Computed values

According to r2SCAN, TiZnSb₂O₆ (space group P1) has an index of refraction (polarization at polar angle 36° from z, azimuth −9° from x) of 2.150, an index of refraction (polarization at polar angle 83° from z, azimuth 90° from x) of 2.245 and an index of refraction (polarization at polar angle 55° from z, azimuth −175° from x) of 2.304.
According to r2SCAN, CoAs (space group P6₃/mmc) has a net spin moment of 0.00 μB per atom.
At the r²SCAN+U and HSE06 level, MnNaAsO₄ (space group Pnma) shows a highest polar longitudinal optical phonon frequency of 894 1/cm.
According to r2SCAN, Mg3ZnO4 (space group Cmmm) has a highest polar longitudinal optical phonon frequency of 686 1/cm.
According to r²SCAN+rVV10, SnK₆Br₈ (space group R3̄) has a single-axis rms displacement u_rms (K, 298 K) of 0.174 Å, a single-axis rms displacement u_rms (Sn, 298 K) of 0.145 Å and a single-axis rms displacement u_rms (Br, 298 K) of 0.170 Å.
At the r2SCAN level, HgNa₂O₂ (space group I4/mmm) (at 600 K) shows a cubic anharmonic force as a percentage of the harmonic force at classical thermal displacements of 28, a four-phonon share of heat-carrying phonon scattering in per cent of 24 and a percentage contribution of tunneling to thermal conductivity of 9.
At the HSE06 + SOC level, GaCaSrGeN (space group P2₁/m) shows an intrinsic conductivity per relaxation time σ/τ at room temperature along the least conductive axis of 6.2e-05 ×10¹⁸ per Ω m s, an intrinsic conductivity per relaxation time σ/τ at 600 K along the least conductive axis of 0.019 ×10¹⁸ per Ω m s and an intrinsic conductivity per relaxation time σ/τ at 900 K along the least conductive axis of 0.15 ×10¹⁸ per Ω m s.
At the r2SCAN level, chalcopyrite SnBeP₂ shows an average linear TEC at T = 1000 K of 7.4 ×10⁻⁶ K⁻¹ and an average linear TEC at T = 1300 K of 7.5 ×10⁻⁶ K⁻¹.
According to r²SCAN + SOC, holes in LaBiO4 (space group C2/c) (remark: The undoped crystal's own electrons and holes change the coefficient by 10 μV/K or more up to 10¹⁸ per cm³ at 900 K, and the second set's often at heavier doping and lower temperature too. Those values hang on the gap, and on giving electrons and holes the same relaxation time. r2SCAN usually makes a gap too narrow. HSE06 gives these bands a gap of 2.49 eV) has a thermoelectric power (TEP) at 900 K with doping of 1e+18 per cubic centimetre of 853 μV/K, a thermoelectric power (TEP) at 900 K with doping of 1e+19 per cubic centimetre of 682 μV/K, a thermoelectric power (TEP) at 900 K with doping of 1e+20 per cubic centimetre of 484 μV/K and a thermoelectric power (TEP) at 900 K with doping of 1e+21 per cubic centimetre of 288 μV/K.
At the r²SCAN+rVV10 level, antifluorite Rb₂Te shows a vibrational free energy F_vib at T = 50 K of 10 meV per atom, a vibrational free energy F_vib at T = 100 K of -2 meV per atom, a vibrational free energy F_vib at T = 200 K of -41 meV per atom, a vibrational free energy F_vib at T = 298 K of -92 meV per atom, a vibrational free energy F_vib at T = 600 K of -294 meV per atom and a vibrational free energy F_vib at T = 1000 K of -623 meV per atom.
At the r2SCAN level, CdHPO₃ (space group R3̄) (remark: without LO-TO splitting) shows a highest phonon wavenumber at q = 0 (without LO–TO splitting) of 2484 1/cm.
According to r2SCAN, SnTl₂O₃ (space group Pnma) has a V/N of 17.5 Å3/atom.